Simulation summary

| compound | symmetry | case | theory | density of states within about 0.2 eV of the Fermi energy [states/eV per atom] | total energy with respect to the ferromagnetically initialised solution [meV per Co atom] |
|---|---|---|---|---|---|
| LiCo3C | Pm-3m | no spin | DFT-PBE | 1.446 | 39.34 |